| Compound | Space group | Functional | Result | experiment |
|---|---|---|---|---|
| tetragonal Al2Pt3Nb | P4/mmm, no. 123 | r²SCAN | average volume of niobium atoms by Bader partitioning 13.8 Å³; average volume of platinum atoms by Bader partitioning 21.9 Å³; average volume of aluminum atoms by Bader partitioning 5.0 Å³ | - |
| Nb2VS6 | C2/m | r²SCAN+rVV10 | average volume of niobium atoms by Bader partitioning 11.8 Å³; average volume of vanadium atoms by Bader partitioning 9.4 Å³; average volume of sulfur atoms by Bader partitioning 24.3 Å³ | - |
| monoclinic Pt2Pd2NiFe4 | C2/m, no. 12 | r²SCAN | average Fe Bader charge 0.61 e; average Ni Bader charge 0.03 e; average Pd Bader charge -0.39 e; average Pt Bader charge -0.83 e | - |
| tetragonal SnIr2Sc3 | P4/mmm, no. 123 | r²SCAN | E_f -0.9 eV atom⁻¹ | - |
| BaMgAu2 | Pnma | r²SCAN | C_abs/V of a small sphere in water (400–700 nm) 32 μm²/μm³; C_abs/V of a small sphere in water (700–1350 nm) 5.9 μm²/μm³ | - |
| orthorhombic Al3Ba2Si | Pmm2, no. 25 | r²SCAN | E_f -0.4 eV atom⁻¹ | - |
| monoclinic CuRhSb6 | C2/m, no. 12 | r²SCAN+rVV10 | Rh 4d PDOS per atom integrated over occupied states 8.4; normalized first moment of the occupied Rh 4d projected density of states about EF -3.18 eV; Cu 3d PDOS per atom integrated over occupied states 9.7; normalized first moment of the occupied Cu 3d projected density of states about EF -3.85 eV; Sb 5s PDOS per atom integrated over occupied states 1.7; normalized first moment of the occupied Sb 5s projected density of states about EF -9.57 eV | - |
| tetragonal CuBi2O4 | I4/mmm, no. 139 | r²SCAN+U | energy above the ground-state hull 121 meV/atom; theoretical density 9.43 g/cc; E_form (SOC) -0.977 eV atom⁻¹ | CuBi2O4 (kusachiite, P4/ncc): density 8.64 g/cm³ (X-ray density) |
| rhombohedral ZnPt2La | R-3m, no. 166 | r²SCAN | magnitude of the Zn quadrupole coupling constant 21.5 MHz; highest nuclear quadrupole resonance frequency of zinc 6.46 MHz | - |
| triclinic C10H10Cl6N2O2U | P-1, no. 2 | r²SCAN+rVV10 | Cl 3p PDOS per atom integrated over occupied states 5.3; mean energy of the filled chlorine 3p states measured from the valence band edge -1.24 eV | - |
| orthorhombic RhDyGe2 | Immm, no. 71 | r²SCAN | ε1 at 633 nm 5.0; ε2 at 633 nm 16 | - |
| orthorhombic AuK4Br3 | Cmmm, no. 65 | r²SCAN+rVV10 | pressure coefficient of the band gap dE_g/dP 4.5 meV/GPa; calculated band gap volume deformation potential -0.08 eV; calculated direct band gap deformation potential ∂Eg,dir/∂ln V -0.08 eV; inverse volume compressibility 16.9 GPa | - |
| trigonal Cu2CaSrSi2 | P-3m1, no. 164 | r²SCAN | Cu 3d PDOS per atom integrated over occupied states 9.7; normalized first moment of the occupied Cu 3d projected density of states about EF -3.12 eV; Si 3p PDOS per atom integrated over occupied states 3.8; normalized first moment of the occupied Si 3p projected density of states about EF -1.85 eV | - |
| orthorhombic RuMgSi2 | Cmcm, no. 63 | r²SCAN | E_f -0.4 eV atom⁻¹ | - |
| Zn5Al | Cmmm | r²SCAN | imaginary part of the dielectric constant due to interband transitions at 0.5 eV 139; imaginary part of the dielectric constant due to interband transitions at 0.75 eV 32; imaginary part of the dielectric constant due to interband transitions at 1 eV 13; imaginary part of the dielectric constant due to interband transitions at 1.25 eV 6.7; imaginary part of the dielectric constant due to interband transitions at 1.5 eV 4.2; imaginary part of the dielectric constant due to interband transitions at 2 eV 3.0 | - |
| trigonal Zn6MgSr2 | P-3m1, no. 164 | r²SCAN | C_abs/V of a small sphere in water (400–700 nm) 19 μm²/μm³; C_abs/V of a small sphere in water (700–1350 nm) 2.8 μm²/μm³ | - |